[ωB97X-D3(BJ)] gaseous TiPh(OMe)3, name: trimethoxo(phenyl)titanium: Hirshfeld charge of the titanium atom = 0.61 e, Hirshfeld charge on the phenyl ligand = -0.17 e, Hirshfeld charge on each methoxy ligand = -0.15 e